First-principles data

| Compound | Space group | System | Method | NMOS drive current [μA/μm] |
|---|---|---|---|---|
| Sn2PbO6 | Pbcn, no. 60 | carriers: electrons, level: amset-hse06, length: 40, thickness: 5, oxide: 1.5, gates: 1, supply: 1, off: -10 | DEVSIM, from AMSET on HSE06's bands | 903 |